Calculations on an inhibitor layer of imidazole (bound by imidazole → C3H3N2* + ½ H2) on clean (0001) surface of ruthenium (supercell area of 1.57 nm²) with optB88-vdW//r2SCAN+rVV10 (remark: r2SCAN+rVV10 missed its lab check on layers' densities and losses; this form may be reached only by further steps) yield a saturated surface coverage, with filling stopped when sites run out or the energy gain per further molecule is more than 1.5 eV below that of the first of 4.4 molecules per nm².
Calculations on an inhibitor layer of (dimethylamino)trimethylsilane (bound by SiMe3(NMe2) → SiC5H14N* + ½ H2) on distorted cubic TaN(100), bare (supercell area of 1.54 nm²) with r2SCAN+rVV10 (remark: this method missed its lab check on layers' densities and losses; its electronic state is in doubt) yield a saturated surface coverage, with filling stopped when sites run out or the energy gain per further molecule is more than 0.7 eV below that of the first of 1.9 molecules per nm².
With RPBE//r2SCAN+rVV10, we obtain for an inhibitor layer of phenylphosphonic acid (bound by PhPO3H2 → PC6H6O3* + ½ H2) on clean TiN (100) facet (supercell area of 1.78 nm²) (remark: r2SCAN+rVV10 missed its lab check on layers' densities and losses; its electronic state is in doubt) a saturated surface coverage, with filling stopped when sites run out or the energy gain per further molecule is more than 2.0 eV below that of the first of 3.9 molecules per nm².
Calculations on an inhibitor layer of 1-hexene (bound by BuCHCH2 → BuCHCH2*) on clean (110) surface of molybdenum (supercell area of 1.54 nm²) with RPBE//r2SCAN+rVV10 (remark: r2SCAN+rVV10 missed its lab check on layers' densities and losses; another form of the layer is likelier) yield a saturated surface coverage, with filling stopped when sites run out or the energy gain per further molecule is more than 0.7 eV below that of the first of 3.3 molecules per nm².